Computed values

When Y₂O₂Te (yttrium oxytelluride) (No. 139) is calculated with DFT-PBE, the calculated minimum direct band gap is 2.212 eV.
We ran PET-OMAD-S (machine-learned potential) on SiC₂ (silicon dicarbide) (No. 164) ((0001) plane strained biaxially by -0.5%) and found that its total energy per atom referenced to zero strain is 0.844 meV/atom and its average in-plane normal stress (+ tensile, − compressive) is -2.940 GPa.
When Mn₃FePd₃Ni (No. 44) is calculated with DFT-PBE (remark: not the ground state), the DOS within ~0.2 eV of EF is 0.758 states/eV per atom, the electron spin polarization in an energy window around EF is -64.58 % and the maximum local spin moment is 3.728 μ_B.
We ran DFT-r2SCAN on Hg₂Zn₄Se₃Te₃ (No. 156) (remark: doubtful) and found that its elastic stiffness constant C44 is 16.87 GPa, its Poisson's ratio νH in the Hill approximation is 0.339, its polycrystalline longitudinal elastic wave velocity vl is 3.431 km s⁻¹, its vt (polycrystal) is 1.692 km s⁻¹ and its Debye temperature from elastic constants is 186.8 K.